Computed values

formula & space group & case & method & result \\
\hline
EuSn & Cmcm & (001) surface, ending in EuSn over EuSn & r²SCAN & work function 3.4 eV \\
monoclinic scandia & - & H at an interstitial site & r²SCAN with HSE06 band edges & transition level above valence band (+1/-1) 3.62 eV; transition level below conduction band (+1/-1) 1.61 eV \\